Calculated properties

PBEsol ΔSCF on r2SCAN+rVV10 geometries run on p(2×1)-O/Mo(110) (0.5 ML, threefold hollow), N atom (bonded to 2 C and Hf) of intact adsorbed HfCp(NMe2)3, surface coverage 0.89 nm⁻² (remark: its lab check passed, but had no case like this; at best metastable, as a reacted form is lower; the hole is probably overscreened in this small cell) finished: core-level N 1s binding energy (from the Fermi level, calibrated to one measured line) = 398.01 eV
r2SCAN ΔSCF on r2SCAN+rVV10 geometries run on a-Si3N4 surface at coverages of 4.3 nm⁻² for NH2 and 4.3 nm⁻² for NH, surface N atom (bonded to 2 Si, and to Si of the adsorbate; 1.0 Å below the adsorbate-free surface's top heavy atom) beside the adsorbed product of the step N-H* + SiMe3(NMe2) → N-SiMe3* + HNMe2, surface coverage 0.86 nm⁻² (remark: its lab check passed, but had no case like this; one small patch, and a learned potential made the glass; the surface is metastable, as it has a lower form; the product may have lower forms) finished: core-level N 1s binding energy (from the vacuum level of the adsorbate-free surface, calibrated to one measured line) = 400.82 eV, core-level N 1s binding-energy shift (relative to the substrate's own line) = -0.20 eV, initial-state part of the N 1s shift (relative to the substrate's own line) = -0.19 eV, final-state (screening) part of the N 1s shift (relative to the substrate's own line) = -0.01 eV
PBEsol ΔSCF on r2SCAN+rVV10 geometries run on α-cristobalite SiO2(101) surface with 4.9 single silanol groups per nm², N atom (in a molecule with no bond to the surface; bonded to 2 C and Si; accepting an H bond from O) of intact adsorbed SiMe2(NMe2)2, surface coverage 0.61 nm⁻² (remark: its lab check passed, but had no case like this) finished: core-level N 1s binding energy (from the vacuum level of the adsorbate-free surface, calibrated to one measured line) = 404.54 eV
PBEsol ΔSCF on r2SCAN geometries run on TiN(001)/a-HfO2/TiN(001) stack with 5.2 extra O atoms per nm², N atom (bonded to 5 Ti at 2.04 to 2.17 Å; in the electrode's outer plane) in a stack (remark: atoms' shifts narrowly missed their lab check; one small model of the interface; the stack has a lower, rebuilt form) finished: core-level N 1s binding energy (from the Fermi level, calibrated to one measured line) = 396.64 eV, core-level N 1s binding-energy shift (relative to the mean line inside the electrode) = -0.86 eV, initial-state part of the N 1s shift (relative to the mean line inside the electrode) = -0.75 eV, final-state (screening) part of the N 1s shift (relative to the mean line inside the electrode) = -0.11 eV
RPBE ΔSCF on r2SCAN+rVV10 geometries run on bare cubic TaN(100), distorted, N atom (bonded to 2 C and Hf, and to Ta of the surface; one of 3 alike) of intact adsorbed HfCp(NMe2)3, coverage 0.65 per nm² (remark: its lab check passed, but had no case like this; the thin slab distorts; the surface is metastable, as it has a lower form; the slab is probably too thin, so it may be 0.4 eV off; a bond of the surface opens) finished: core-level N 1s binding energy (from the Fermi level, calibrated to one measured line) = 398.99 eV, core-level N 1s binding-energy shift (relative to the substrate's own line) = 0.54 eV
r2SCAN ΔSCF run on TiN(001)/a-Ta2O5/TiN(001) stack with 5.2 extra O atoms per nm², N atom (bonded to 6 Ti at 2.09 to 2.13 Å; 4.3 Å into the electrode from the electrode's outer plane) in a stack (remark: atoms' shifts narrowly missed their lab check; one small model of the interface) finished: core-level N 1s binding energy (from the Fermi level, calibrated to one measured line) = 397.26 eV, core-level N 1s binding-energy shift (relative to the mean line inside the electrode) = 0.00 eV
r2SCAN ΔSCF run on m-phase HfO2(001) contacted on both sides by TaN(001), N atom (bonded to 5 Ta at 2.17 to 2.38 Å; in the electrode's outer plane) in a stack (remark: atoms' shifts narrowly missed their lab check; one small model of the interface; the stack has a lower, rebuilt form) finished: core-level N 1s binding energy (from the Fermi level, calibrated to one measured line) = 397.36 eV, core-level N 1s binding-energy shift (relative to the mean line inside the electrode) = -0.34 eV
PBEsol ΔSCF on r2SCAN+rVV10 geometries run on bare MgO(100), N atom (in H9NSi3; bonded to 3 Si, and to Mg of the surface) of reacted trisilylamine (rearranged), coverage 0.71 per nm² (remark: its lab check passed, but had no case like this; other products may be lower) finished: core-level N 1s binding energy (from the vacuum level of the adsorbate-free surface, calibrated to one measured line) = 401.52 eV
RPBE ΔSCF on r2SCAN+rVV10 geometries run on bare W(110), N atom (in C6H18HfN3; bonded to 2 C and Hf, and to W of the surface; one of 2 alike) of the adsorbed product of the step Hf(NMe2)4 → Hf(NMe2)3* + NMe2*, coverage 0.88 per nm² (remark: its lab check passed, but had no case like this; the product may have lower forms) finished: core-level N 1s binding energy (from the Fermi level, calibrated to one measured line) = 398.70 eV
HSE06 ΔSCF on r2SCAN+rVV10 geometries run on OH-terminated m-HfO2(-111) (terminal OH: 2.3 nm⁻², bridging OH: 2.3 nm⁻²), N atom (bonded to H and 2 C) of intact adsorbed imidazole, surface coverage 0.76 nm⁻² (remark: its lab check passed, but had no case like this) finished: core-level N 1s binding energy (from the vacuum level of the adsorbate-free surface, calibrated to one measured line) = 407.14 eV
PBEsol ΔSCF on r2SCAN+rVV10 geometries run on clean amorphous InGaZnO4 surface, N atom (bonded to 2 C and Hf, and to Zn of the surface) of intact adsorbed Hf(NMe2)4, surface coverage 0.86 nm⁻² (remark: its lab check passed, but had no case like this; one small patch, and a learned potential made the glass; partly dissociated, with a bond stretched by over 18%) finished: core-level N 1s binding energy (from the vacuum level of the adsorbate-free surface, calibrated to one measured line) = 404.48 eV
PBEsol ΔSCF on r2SCAN+rVV10 geometries run on bare, unpassivated (10-10) AlN, surface N atom (bonded to 3 Al, and to Al of the adsorbate; level with the adsorbate-free surface's top heavy atom; one of 2 alike) beside intact adsorbed AlCl3, surface coverage 1.08 nm⁻² (remark: its lab check passed, but had no case like this; at best metastable, as a reacted form is lower) finished: core-level N 1s binding energy (from the vacuum level of the adsorbate-free surface, calibrated to one measured line) = 401.54 eV, core-level N 1s binding-energy shift (relative to the substrate's own line) = 0.18 eV